Simulation summary

1. tetragonal BiCuSrSb (No. 129): r2SCAN+rVV10 unscreened intraband plasma energy 5.20 eV, minimum Drude plasma frequency over polarization directions 1.97 eV, ħω of the lowest plasmon 2.44 eV, photon-energy span of the clear window above the plasmon 0.00 eV, Q_LSP (−ε′/ε″) at 633 nm 0.27, solar absorptance at zero transmittance 40 %
2. tetragonal AuYCa2 (No. 99): r2SCAN unscreened intraband plasma energy 3.26 eV, minimum Drude plasma frequency over polarization directions 3.05 eV, ħω of the lowest plasmon 10.46 eV, Q_LSP (−ε′/ε″) at 633 nm 1.2, solar absorptance at zero transmittance 36 %, visible light transmission (VLT) through a 10 nm film 51 %
3. Ag6SeF5 (C2/m): r2SCAN unscreened intraband plasma energy 1.84 eV, minimum Drude plasma frequency over polarization directions 0.83 eV, ħω of the lowest plasmon 1.03 eV, photon-energy span of the clear window above the plasmon 0.15 eV, solar absorptance at zero transmittance 78 %, visible light transmission (VLT) through a 10 nm film 75 %
4. hexagonal SnNb4C2As (No. 187): r2SCAN unscreened intraband plasma energy 4.76 eV, minimum Drude plasma frequency over polarization directions 3.45 eV, ħω of the lowest plasmon 20.62 eV, solar absorptance at zero transmittance 42 %, visible light transmission (VLT) through a 10 nm film 23 %, hyperbolic spectral bandwidth Δ(ħω) 0.00 eV